Computed values

Ho-doped polar orthorhombic ZrO2 (Pca2₁) with Ho on 6.25% of cation sites and charge-compensating vacancies on 1.56% of O sites (no applied stress, one SQS realization with cell contents Zr30Ho2O63) was studied in r2SCAN+rVV10, where its mean Born dynamical charge of Ho equals 3.97 e, its mean Born dynamical charge of Zr equals 5.34 e and its mean Born dynamical charge of O equals -2.67 e.